DFT results

The (110) surface plane of ordered Hf0.5Zr0.5O2 in #88 (3.6 Å slab) was studied in HSE03, where its calculated Eg equals 5.0 eV. The (110) surface plane of zinc-blende SnC in #216 (hydrogen-terminated film, 5.4 Å thick) was studied in HSE06@PBE, where its calculated Eg equals 3.1 eV. Within GW (G0W0@PBE), In3Al3As5P in Cm is found to have a calculated Eg of 1.4 eV. The (100) surface plane of Ga2AlAsSb2 in #44 (6.4 Å slab) was studied in PBEsol, where its calculated Eg equals 0.0 eV. Within GLLB-SC, zinc-blende CdS is found to have a calculated Eg of 2.2 eV. As measured, it has a band gap of 2.42 eV (sphalerite, 298 K). Within HSE06, the (11-20) surface plane of ordered Cd0.2Hg0.2Zn0.6S in #160 (3.9 Å slab) is found to have a calculated Eg of 3.2 eV. Within PBE, BaMnGe in #129 is found to have a calculated Eg of 0.0 eV. The (11-20) surface plane of ordered Mg0.5Zn0.5O in #166 (4.6 Å slab) was studied in LDA, where its calculated Eg equals 0.0 eV. In the lab, Mg0.5Zn0.5O (alloy) shows a band gap of 4.5 eV (film).